Calculations on Al diffusion within the Σ5 symmetric tilt grain boundary with (310) boundary plane and [001] tilt axis in fcc Ir with PBEsol (remark: the same calculation in r2SCAN missed its lab check) yield a migration barrier of the Al_Ir–V_Ir complex in the [001] direction of 1.46 eV, a migration barrier of the Al_Ir–V_Ir complex in the [1-30] direction of 1.54 eV, an E_m of the Al interstitial/interstitialcy along [001] of 2.02 eV and an E_m of the Al interstitial/interstitialcy along [1-30] of 1.56 eV.

Calculations on F hopping between interstitial positions in WC [P-6m2] (F kicks out C and occupies its site en route, highest-energy saddle for three-dimensional diffusion, (4 W + 3 C)-coordinated F, host C displaced off-site) with r²SCAN (remark: rough, from a coarse k-mesh) yield a trace of the relaxation volume tensor of 10.6 Å³.

Calculations on the homogeneous gas reaction in which SiBr4 and AlI3 swap ligands to yield SiBr3I and AlBrI2 with transition-state theory with Eckart tunneling on PW6B95-D3(BJ)//ωB97X-D3(BJ) (remark: not checked against measurements) yield a common logarithm of the high-pressure limiting rate coefficient in cm³ molecule⁻¹ s⁻¹ at 100 °C of -23.4, a common logarithm of the high-pressure limiting rate coefficient in cm³ molecule⁻¹ s⁻¹ at 200 °C of -21.7, a common logarithm of the high-pressure limiting rate coefficient in cm³ molecule⁻¹ s⁻¹ at 300 °C of -20.7 and a common logarithm of the high-pressure limiting rate coefficient in cm³ molecule⁻¹ s⁻¹ at 400 °C of -19.9.

With harmonic transition-state theory on RPBE//rev-vdW-DF2, we obtain for SiH3CH3* → CH3* + SiH3* on tetragonal MoSi2(112) (Si-terminated) with 4.0 PF3/nm² preadsorbed (in-plane cell area 1.24 nm²) (remark: the layer has a lower arrangement that the search missed; counts from the reactant's rearranged layer; the top may be too high, as its layer is in a higher form than the reactant's; the search may have missed a lower arrangement of the layer; only an estimate, as no saddle converged) a log10 γ (reaction probability per gas-phase collision with the surface, no blocking by the layer, 300 °C) of -21.7.

Calculations on the aqueous reaction of water with the SiO2 model cluster Si(OSiH3)(OH)2-OSiH3 that breaks the Si–O bond (in neat water with 2 additional explicit waters, associative route) with ωB97M-V/C-PCM//B3LYP-D4 (remark: this method missed its lab check) yield a relative Gibbs energy of the pre-reactive complex (25 °C, separated reactants as zero) of 14.8 kJ mol⁻¹, a Gibbs free energy of the first transition state (Si-O bond formation) relative to the separated reactants at 25 °C of 58.2 kJ mol⁻¹, a G(first intermediate, adduct) − G(separated reactants) at 25 °C of 55.4 kJ mol⁻¹, a Gibbs energy ΔG of the 2nd intermediate (addition complex) relative to the infinitely separated reactants at 25 °C of 98.1 kJ mol⁻¹ and a relative Gibbs energy of the post-reaction complex (25 °C, separated reactants as zero) of 30.7 kJ mol⁻¹.

With r2SCAN+rVV10, we obtain for a Cl atom (bonded to Si, and to Hf of the surface) of intact adsorbed Si2Cl6 on bare monoclinic HfO2(001) (coverage 0.95 per nm²) (remark: the surface is metastable, as it has a lower form; at best metastable, as a reacted form is lower) a d(Cl–Si) of 2.19 Å, an adsorbate–surface Cl–Hf bond length of 2.71 Å and a height h above the top non-H atom of the adsorbate-free slab of 1.5 Å.

Calculations on the removal of one surface atom as H2O(g) on initially bare tetragonal SrTiO3(001), SrO-ended, after adsorbing 7.4 HF per nm² (1.21 nm² cell) with rev-vdW-DF2//r2SCAN+rVV10 (remark: not checked against measurements; a rebuilt layer, which a real surface needn't reach; an upper bound) yield a minimum removal energy over the sites sampled, any ligands coming from the surface of 0.97 eV.

Calculations on Si solutes at the coherent Σ3 (112) twin, tilt axis [1-10], in bcc W (substituted for W, areal solute concentration 1.36 atoms/nm²) with r²SCAN yield a minimum Si-W distance of 2.66 Å, a Bader charge on the silicon solute of -0.43 e and a dilation normal to the GB plane relative to the clean GB of -0.04 Å.